{"compound": "Mg5Zn3O8", "space_group": "R3m", "system": "+0.5% biaxial strain in the (0001) plane", "method": "SevenNet-0 (machine-learned potential)", "energy relative to the unstrained structure [meV/atom]": 0.510, "half-trace of the in-plane stress tensor (compression negative) [GPa]": 1.635}
{"compound": "ordered Mg₀.₇₅Cd₀.₂₅S", "space_group": "#215", "system": "under biaxial strain of -1.5% in the (111) plane", "method": "SevenNet-l3i5 (machine-learned potential)", "energy relative to the unstrained structure [meV/atom]": 3.139, "half-trace of the in-plane stress tensor (compression negative) [GPa]": -1.429}
{"compound": "CaNi₅SrZn₅", "space_group": "#35", "system": "+3% strain applied along the [100] axis", "method": "MACE-MPA-0 (machine-learned potential)", "energy relative to the unstrained structure [meV/atom]": 3.711, "uniaxial stress σ (positive in tension) [GPa]": 2.396}
{"compound": "NbO₅V", "space_group": "#31", "system": "-3% [010] uniaxial strain, lateral dimensions fixed", "method": "PBE", "energy relative to the unstrained structure [meV/atom]": 5.103, "uniaxial stress σ (positive in tension) [GPa]": -4.028}
{"compound": "CSi₇", "space_group": "#8", "system": "under biaxial strain of -0.75% in the (001) plane", "method": "Tersoff (force field)", "energy relative to the unstrained structure [meV/atom]": 1.096, "half-trace of the in-plane stress tensor (compression negative) [GPa]": -1.375}
{"compound": "CaGaN", "space_group": "P4/nmm", "system": "+1.6% biaxial strain in the (001) plane", "method": "PET-OMAD-S (machine-learned potential)", "energy relative to the unstrained structure [meV/atom]": 3.991, "half-trace of the in-plane stress tensor (compression negative) [GPa]": 2.498}
{"compound": "ordered Ta₀.₅Nb₀.₅C", "space_group": "#187", "system": "+1% strain applied along the [112̄0] axis", "method": "PBE", "remark": "doubtful", "energy relative to the unstrained structure [meV/atom]": -0.504}
{"compound": "Ni₃Rb₂S₄", "space_group": "#69", "system": "-2.25% [010] uniaxial strain, lateral dimensions fixed", "method": "PBEsol", "energy relative to the unstrained structure [meV/atom]": 2.983, "uniaxial stress σ (positive in tension) [GPa]": -1.866}
{"compound": "IrPtSi₂", "space_group": "#11", "system": "+1.5% biaxial strain in (100), no Poisson relaxation", "method": "PET-MAD-S 1.6 (machine-learned potential)", "energy relative to the unstrained structure [meV/atom]": 7.715, "half-trace of the in-plane stress tensor (compression negative) [GPa]": 5.428}
{"compound": "Li₂MgMn₃O₈", "space_group": "#166", "system": "+2.4% [0001] uniaxial strain, lateral dimensions fixed", "method": "PET-OMat-S (machine-learned potential)", "energy relative to the unstrained structure [meV/atom]": 2.902, "uniaxial stress σ (positive in tension) [GPa]": 3.638}
{"compound": "CNbTa", "space_group": "#164", "system": "under biaxial strain of -0.75% in the (112̄0) plane", "method": "PET-OMat-S (machine-learned potential)", "energy relative to the unstrained structure [meV/atom]": 2.233, "half-trace of the in-plane stress tensor (compression negative) [GPa]": -3.500}
{"compound": "HfS₂Se₆Sn₃", "system": "atomically thin sheet, biaxially strained in plane by +1.5%", "method": "r2SCAN", "energy relative to the unstrained structure [meV/atom]": 4.626, "mean in-plane stress (σ_xx + σ_yy)/2 (negative in compression) [N/m]": 1.198}